Simulation summary

| crystal | system | functional | remark | polarization reversal barrier [meV per formula unit] |
|---|---|---|---|---|
| cerium-doped Hf0.5Zr0.5O2 in the polar Pca2_1 phase, Ce on 6.25% of cation sites | (001) film at -2% biaxial strain, one quasi-random Hf15Zr15Ce2O64 cell, lowest unconstrained path found for polarization reversal in 32 formula units | r²SCAN+rVV10 | not checked against measurements | 34.3 |
| polar Pca2₁ Hf0.5Zr0.5O2 containing Fe on 6.25% of cation sites together with compensating O-site vacancies on 1.56% of O sites | stress-free, one quasi-random Hf15Zr15Fe2O63 cell, lowest unconstrained path found for polarization reversal in 32 formula units | r²SCAN+rVV10 | not checked against measurements | 38.9 |